DFT results

HSEsol run on manganese gallium aluminum silicide Mn2GaAlSi2 (space group P4mm, #99) finished: calculated minimum direct band gap = 2.01 eV, ρ = 6.27 g/cm^3
vdW-DF-cx run on rhodium telluride Rh3Te4 (space group P6_3/mmc, #194) finished: formation enthalpy = -0.32 eV atom⁻¹
perturbation theory (r2SCAN) run on LaAsSe (space group Pnma, #62), temperature: 600, bands: hse06, carriers: electrons, doping: 19 finished: electronic contribution to the dielectric constant as entered in AMSET = 11.2
r2SCAN run on intermetallic DyGa3 (space group R-3m, #166) finished: intraband plasma energy at the r2SCAN level = 3.75 eV, r2SCAN resistivity of a square wire of width 8 nm at 300 K = 44.9 μΩ-cm, phonon-limited resistivity at 77 K from the Ziman formula (r2SCAN) = 5.89 μΩ-cm, Drude momentum relaxation time at T = 300 K calculated with r²SCAN = 10.8 fs, r2SCAN relative temperature coefficient of the electron-phonon resistivity, d(ln ρ)/dT, at 300 K = 0.352 % per K, maximum-to-minimum directional resistivity ratio from the r²SCAN functional = 1.70
r2SCAN+rVV10 run on barium copper telluride BaCu3Te3 (space group P6_3/m, #176) finished: highest Γ-point phonon frequency without LO–TO splitting = 175 cm-1, minimum optical vibrational frequency = 41 cm-1, ν(Ba) for oscillation in unison with its own images = 94 cm-1
r2SCAN run on nickel scandium nitride NiSc6N4 (space group I4/mmm, #139), (112) face, non-spin-polarized finished: workfunction = 2.73 eV
r2SCAN+rVV10 run on bismuth oxide Bi2O3 (space group C2/c, #15) finished: calculated VBM–CBM gap = 2.53 eV [experiment: Bi2O3 (phase not stated): band gap = 2.8 eV (n-type)]
r2SCANh run on Rb3LuGe2O7 (space group P63/mmc) (remark: without LO-TO splitting) finished: highest Γ-point phonon frequency = 932 cm-1